Crystal & System & Method & Remark & Result \\
\hline
hydroxylated α-Al2O3(0001) with a bridging OH density of 15.3 nm⁻² & band of the O-H stretch of weakly hydrogen-bonded OH bonded to two Al (the higher in wavenumber of 2 such; one mode per cell) at the reacting site after the step O-H* + SiMe2(NMe2)2 → O-SiMe2(NMe2)* + HNMe2, A_cell = 1.4 nm² & PBEsol & not checked against measurements; the product may have lower forms & integrated IR absorption intensity per cell, polarised along the surface normal 42 km/mol \\
hydroxylated α-cristobalite SiO2(101) (single silanols, 4.9 OH/nm²) & band of the Si-O stretch of OH bonded to Si (mixed with the motion of the slab's own bonds; one mode per cell) at the reacting site after the step O-HfCl3* + N2H4 → O-HfCl2(NHNH2)* + HCl (earlier: HfCl4 binds at O-H and loses Cl as HCl), A_cell = 1.6 nm² & rev-vdW-DF2 & not checked against measurements; the product may have lower forms & integrated IR absorption intensity per cell, polarised along the surface normal 51 km/mol \\
otherwise H-covered Si(001)-2×1, with its top layer of Ge & band of the rock of BH2 bonded to two Ge (mixed with the twist of BH2 bonded to two Ge; one mode per cell) at the reacting site after the step B2H6(g) → BH3* + BH3(g) (at the two atoms of one dimer (bare Ge and bare Ge)), A_cell = 2.4 nm² & PBEsol & not checked against measurements; the product may have lower forms; rough, from few k-points & per-cell infrared absorption intensity summed over x and y in the surface plane 170 km/mol \\
β-Si3N4(0001) covered with NH2 (6.0 nm⁻²) and NH (6.0 nm⁻²) & band of the free N-H stretch of hydrogen-bonded NH2 bonded to Hf and Si (one mode per cell) at the reacting site after the step N-HfCl3* + NH3 → N-HfCl2(NH2)* + HCl (earlier: HfCl4 binds at N-H and loses Cl as HCl), A_cell = 1.5 nm² & PBEsol & not checked against measurements; the product may have lower forms; rough, from few k-points & per-cell infrared absorption intensity summed over x and y in the surface plane 51 km/mol \\